First-principles data

Crystal, Space group, Case, Method, Remark, Result
Mg₃Ir₂PdIn₃, -, "(10-10) film, roughly 13 angstroms thick, using the ordered phase's crystallographic axes, outermost indium atoms replaced by gallium", SOGGA, -, work function Φ 4.04 eV
trigonal Ga₃BAs₄, "P3m1, trigonal", -, optB88-vdW, -, electronic DOS in a window of about ±0.4 eV centered on the Fermi energy 0.036 states/eV per atom
triclinic Pb₃SSe₂, "P1̄, triclinic", "V_Pb[0] defect (site 3 of 4), 24-atom cell, μ_i = μ_i(pure element)", r2SCAN meta-GGA, -, formation energy 2.48 eV
tetragonal CaNiGe, "P4/nmm, tetragonal", -, SevenNet-0 (machine-learned potential), -, V/N 19.4 Å^3/atom
ZnGaBi, F-43m, "neutral Ga vacancy, 24-atom cell, from the pure elements", HSE06 hybrid DFT, doubtful: it includes the strain energy of another functional's geometry, formation energy 0.25 eV
monoclinic Mo₂AsS₂, "P2₁/m, monoclinic", "(110) facet, slab thickness = 11.2 Å", r2SCAN meta-GGA, -, electronic DOS in a window of about ±0.2 eV centered on the Fermi energy 0.488 states/eV per atom
BaAgF5, P-1, "(001) surface, 7.6 Å film", r2SCAN+D3(BJ)-ATM, -, ionization energy 8.78 eV
rhombohedral TbTlSe₂, "R3̄m, rhombohedral", "(112̄0) facet, slab thickness = 6.2 Å", PET-OMat-S (machine-learned potential), -, surface energy γ 0.61 J/m2
monoclinic AgBrCl, "Cm, monoclinic", "sheet, 1-layer", HSE06+D3(BJ), doubtful, work function Φ 6.63 eV
Sc4Pd2AuGa, R-3m, -, SCAN+rVV10, -, electronic DOS in a window of about ±0.4 eV centered on the Fermi energy 0.599 states/eV per atom
monoclinic Hf₂Ta₃VC₆, "C2/m, monoclinic", "(100) facet, slab thickness = 9.4 Å", DFT (PBEsol), -, electronic DOS in a window of about ±0.2 eV centered on the Fermi energy 0.429 states/eV per atom
Sn₃Se₃S, -, "Se_Sn[0] defect (next to 2 S and 2 Se) in a sheet, calculated in a cell of 28 atoms", HSE06 hybrid DFT, -, calculated widest band gap in the vicinity of the Fermi level 0.552 eV; calculated E_gap (HOMO-LUMO) 0.552 eV